Calculated properties

Calculations on Nb7Co6 μ phase (-0.5% uniaxial strain along [0001]) with MS2 yield a density of states N(E) averaged over approximately EF ± 0.4 eV of 0.945 states/eV per atom.

With GGA-PBE, we obtain for Co8Si3Ge in Pm (no spin) a density of states N(E) averaged over approximately EF ± 0.4 eV of 1.082 states/eV per atom and an energy relative to the ferromagnetically initialized state of 7.37 meV per Co atom.

With GGA-PBEsol, we obtain for trigonal Ge2Au2Te5 in P3m1 (P3m1 order with 43% unlike pairs) a density of states N(E) averaged over approximately EF ± 0.4 eV of 0.462 states/eV per atom and an energy relative to the P-3m1 ordering with 29% unlike pairs of 6.298 meV/atom.

With GGA-PBEsol, we obtain for monoclinic Pt7NiGe4Si4 in Pm a density of states N(E) averaged over approximately EF ± 0.4 eV of 0.289 states/eV per atom.